Calculated properties

| Crystal | Space group | Theory | Average partial charge on barium by Bader partitioning [e] | Average partial charge on silver by Bader partitioning [e] | Average partial charge on indium by Bader partitioning [e] |
|---|---|---|---|---|---|
| In2Ag10Ba | Fmmm | r2SCAN | 1.29 | -0.17 | 0.19 |